* tetragonal In4AuNi (space group #123), neutral H_i center, supercell size: 24 atoms, reference: pure elements: AM05 (remark: doubtful: it includes the strain energy of another functional's geometry) formation energy 0.09 eV
* (001)-oriented orthorhombic CaLiAs surface (space group #62), 3.9 Å slab: HSE06 calculated minimum direct band gap 1.441 eV